DFT results

LaLuO3 in P63/mmc, (11-20) surface, 3.8 Å film by HSE -> theoretical E$_{g}$ 4.2 eV [expt.: bulk LaLuO3 (perovskite, Pnma): optical gap = 5.6 eV]
2H-NiSrO$_{3}$ by TASK -> hole effective mass (harmonic mean over directions) 3.641 m_0
tetragonal RhFeTi$_{4}$ in #123, (101) surface plane, thickness t = 11.4 Å by HSE (remark: doubtful: it includes the strain energy of another functional's geometry) -> γ$_{surf}$ 2.6 J/m2
trigonal NiPtBa$_{6}$ in #163, (10$\bar{1}$0) surface plane, thickness t = 13.2 Å by BEEF-vdW -> work function φ 2.5 eV
Cu4ZnCdPb2Te8 in Amm2 by WC -> DOS near E$_{F}$ (about ±0.4 eV) 0.373 states/eV per atom
orthorhombic ReNb$_{2}$TaS$_{8}$ in #44, neutral S vacancy (VS) (site 2 of 4), 24-atom supercell by rVV10 -> DOS near E$_{F}$ (about ±0.4 eV) 0.289 states/eV per atom
AsO2 in Pnma, sheet, 1 layer by HSE06+D3 -> theoretical E$_{g}$ 5.5 eV
monoclinic Cu$_{2}$B$_{2}$SSe$_{3}$ in #5, As-on-S substitution (AsS), site fraction 1/4 by r2SCAN+D4 -> ΔE$_{sub}$ 1.6 eV
NbAuSe2 in P63/mmc, (11-20) surface, 8.5 Å film by HSE12s+SOC (remark: doubtful: it includes the strain energy of another functional's geometry) -> γ$_{surf}$ 1.0 J/m2
monoclinic SnTiS$_{2}$Se$_{2}$ in #8, P-on-S substitution (PS) (site 3 of 3), site fraction 1/12 by DFT-LDA -> DOS near E$_{F}$ (about ±0.4 eV) 0.297 states/eV per atom
double perovskite TaLuBa$_{2}$O$_{6}$, La-on-Ba substitution (LaBa), site fraction 1/8 by r²SCAN (remark: doubtful) -> ΔE$_{sub}$ 1.1 eV
Sr3PtSn3 in P-1, Sb substituting for Sn (next to 1 Pt and 1 Sn), 1 in 12 by r²SCAN -> lattice parameter along the a axis 4.832 Å, length of lattice vector b 6.364 Å, c 15.11 Å, ⟨d⟩ from the doped site to its 2 NNs 2.898 Å, relative change in volume per atom -0.234 %